Compound, Space group, Case, Method, Defect formation energy without geometry optimisation [eV], Change in net magnetisation [μB]
trigonal BaCd₂P₂, P-3m1, "neutral V_Ba, Ba-rich chemical potentials", r2SCAN+rVV10, 5.18, 0.0